1. Na3Ba3PBi2 in P-62m: LDA (remark: doubtful: it includes the strain energy of another functional's geometry) formation energy from the elements -0.79 eV atom⁻¹
2. YHfNi2Al4 in Amm2: AM05 N(E) within ~0.2 eV of E_F 0.290 states/eV per atom
3. hexagonal perovskite Ba5Nb4O15, phosphorus incorporated on the oxygen sublattice (P_{O}) (site 3 of 3), 1 in 15: HSE (remark: doubtful) net spin magnetisation per cell 0.500 μB, largest atomic spin magnetic moment 0.192 μB
4. rhombohedral Al4 Co1 Cu1 Ti2 in R-3m, neutral copper-on-titanium antisite defect (Cu_{Ti}), 32-atom cell: HISS N(E) within ~0.4 eV of E_F 0.296 states/eV per atom
5. cubic Cu3 Pt1 in Pm-3m: r²SCAN N(E) within ~0.4 eV of E_F 0.469 states/eV per atom
6. Pt2B in Fddd, (010) surface, 6.4 Å film: GGA-PBEsol surface energy σ 1.76 J/m²
7. orthorhombic Mo3 Nb1 S4 Se4 in Pmm2, neutral vacant molybdenum site (Va_{Mo}) (site 1 of 3), 24-atom cell, from the pure elements: r²SCAN (remark: doubtful: it includes the strain energy of another functional's geometry) defect formation enthalpy ΔH_f 6.04 eV
8. hexagonal Ca1 Cu2 Ge1 in P63/mmc, (10-10) face, 10.7 Å film: HSEsol (remark: doubtful: it includes the strain energy of another functional's geometry) surface energy σ 1.35 J/m²
9. rhombohedral Co1 Fe2 Ni4 in R3m, (11-20) face, 3.7 Å film: PBEsol+DMFT calculated energy band gap 0.00 eV
10. Nb3Cr5N4 in P4mm: BEEF-vdW (remark: doubtful) N(E) within ~0.4 eV of E_F 0.403 states/eV per atom, near-E_F spin polarization -5.47 %, largest atomic spin magnetic moment 2.349 μB
11. trigonal Ga1 O3 Si1 in P-31m: LDA direction-averaged hole mass m_h (harmonic mean) 0.576 mₑ
12. tetragonal Ag2 Be1 Se4 Si1 in I-4, zinc incorporated on the silver sublattice (Zn_{Ag}) (site 1 of 2), 1 in 10: r²SCAN a-axis lattice constant 5.880 Å, c 10.38 Å, average distance from the impurity site to the 4 nearest atoms 2.519 Å, relative variation of the volume per atom 0.424 %
13. monoclinic Cu3 Pt1 Zn1 in C2/m, (100) face, 8.2 Å film: HSEsol (remark: doubtful: it includes the strain energy of another functional's geometry) surface energy σ 1.52 J/m²
14. rhombohedral As2 B4 P1 Sb1 in R3m, (11-20) face, 8.5 Å film: LDA (remark: doubtful: it includes the strain energy of another functional's geometry) surface energy σ 1.60 J/m²
15. hexagonal Cl3 Co1 K1 in P63/mmc: HSE (remark: doubtful: the run may have ended in a false, metastable or unconverged electronic or spin state) calculated energy band gap 3.13 eV
16. tetragonal Al2 Co2 Ni1 Pt1 in P4mm: MACE-MPA-0 (machine-learned potential) formation energy from the elements -0.42 eV atom⁻¹
17. monoclinic Ni1 O4 W1 in P2/c, (010) face, 11.2 Å film: r²SCAN (remark: not the ground state) electron affinity (EA) 6.12 eV
18. tetragonal Mg1 S1 in P42/mnm: r²SCAN B_0 56 GPa [experimental value: Mg1 S1 (Fm-3m): bulk modulus 78.9 GPa]
19. hexagonal Br3 Cs1 Mg1 in P63/mmc, (10-10) face, 13.1 Å film: r²SCAN electron affinity (EA) 1.02 eV
20. hexagonal Ga3 Hf3 Sb3 Zr7 in P-62m, neutral hafnium-on-zirconium antisite defect (Hf_{Zr}) (15-fold site), 32-atom cell, from the pure elements: r2SCAN+D3(BJ)-ATM defect formation enthalpy ΔH_f 0.31 eV
21. monoclinic La5 Pt2 in C2/c, (001) face, 3.6 Å film: r²SCAN surface energy σ 0.94 J/m²
22. RhGe in Pnma, (001) surface, 12.9 Å film: r²SCAN N(E) within ~0.2 eV of E_F 0.439 states/eV per atom
23. tetragonal Ag1 Al1 Cd2 O4 in I-42m, (100) face, 10.1 Å film: MACE-MPA-0 (machine-learned potential) surface energy σ 1.02 J/m²
24. MgMnPd6 in I4mm, (100) surface, 5.8 Å film: HSE calculated energy band gap 0.00 eV